Simulation summary

Formula, Space group, System, Functional, Result
(1 0 1)-oriented ordered Sr₀.₅Ba₀.₅H₂ surface, "P4/mmm, No. 123", film 14.1 angstroms in thickness, HSEsol, conduction band minimum below the vacuum level 2.7 eV
ordered InSb₀.₂₅P₀.₇₅, "P4̄3m, No. 215", -, MACE-MPA-0+D3(BJ) (machine-learned potential), ΔHf -0.1 eV per atom